First-principles data

r²SCAN ΔSCF on r²SCAN+rVV10 geometries predicts that a C atom (in C6H17HfN2O; bonded to 3 H and N; 3.9 Å above the adsorbate-free surface's top heavy atom) of the adsorbed product of the step O-Hf(NEtMe)3* + H2O → O-Hf(NEtMe)2(OH)* + HNEtMe (earlier: Hf(NEtMe)4 binds at O-H and loses NEtMe as HNEtMe) on hydroxylated α-cristobalite SiO₂(101) (single silanols, 4.9 OH/nm²) (coverage 0.61 × 10¹⁴ cm⁻²) (remark: not checked against measurements; the product may have lower forms) has a carbon 1s core-level shift (CLS) from the C site with 3 H and one N as nearest neighbours in an isolated Hf(NEtMe)4 molecule of -0.11 eV, an initial-state C 1s CLS (ref. C bound to 3 H and N in TEMAH gas) of 0.22 eV and a C 1s final-state shift vs. C bonded to 3 H and N in TEMAHf vapor of -0.33 eV.